Calculated properties

Crystal, Symmetry, Case, Theory, Result
C2 Hf1 N1 Nb2, No. 156, -, r2SCAN, cell volume per atom 11 Å³/atom
Si1 Ta1 Te1, No. 129, -, vdW-DF-C09, theoretical band gap 0.0 eV
Cu1 O2 S1 Si1, No. 26, at 4 GPa, r2SCAN+D3(BJ), cell volume per atom 13 Å³/atom
Ba1 Ca1 Li2 Sb2, No. 164, -, PBEsol, elastic stiffness coefficient c33 62.28 GPa; elastic stiffness coefficient c44 30.23 GPa; Poisson's ratio (Voigt–Reuss–Hill average) 0.185; aggregate compressional wave velocity V_P 4.127 km s⁻¹; transverse wave speed c_T in a polycrystalline solid 2.565 km s⁻¹; Debye temperature from elastic wave velocities 280.3 K